Simulation summary

PET-MAD, by classical dynamics at 300 K run on Cs4Cu2PdS6 [C2/m], temperature: 800 finished: linear CTE at room temperature (MD, universal potential) = 26.0 ×10⁻⁶ K⁻¹
PET-MAD, by classical dynamics at 300 K run on YNiC [P42/mmc], temperature: 1200 finished: linear CTE at room temperature (MD, universal potential) = 7.0 ×10⁻⁶ K⁻¹